Calculated properties

compound	space group	case	theory	conduction-band deformation potential [eV]
CuAuAl2Te4	I-4	temperature: 600, bands: hse06, carriers: electrons, doping: 19	strained cells' levels (r2SCAN, without spin-orbit coupling)	6.9